Computed values

According to Boltzmann equation in the hybrid HSE06, Ni5Al6O14 in P-1 has a mean width of the phonons, as a share of their frequency, at 300 K by the Boltzmann equation in HSE06 of 1.20 %. At the Boltzmann equation in the hybrid HSE06 level, MgMnS2 in P-4m2 (temperature: 300) shows a mean width of the phonons, as a share of their frequency, at 300 K by the Boltzmann equation in HSE06 of 0.93 % and a share of the lattice thermal conductivity that is tunnelling between modes at 300 K by the Boltzmann equation in HSE06 of 0.46 %. According to Boltzmann equation in the hybrid HSE06+D3, VClF2 in C2/m (temperature: 300) has a mean width of the phonons, as a share of their frequency, at 300 K by the Boltzmann equation in HSE06 of 2.33 % and a share of the lattice thermal conductivity that is tunnelling between modes at 300 K by the Boltzmann equation in HSE06 of 3.59 %. According to Boltzmann equation in the hybrid HSE06, triclinic bismuth nickel oxide (temperature: 300) has a mean width of the phonons, as a share of their frequency, at 300 K by the Boltzmann equation in HSE06 of 3.56 % and a share of the lattice thermal conductivity that is tunnelling between modes at 300 K by the Boltzmann equation in HSE06 of 18.77 %.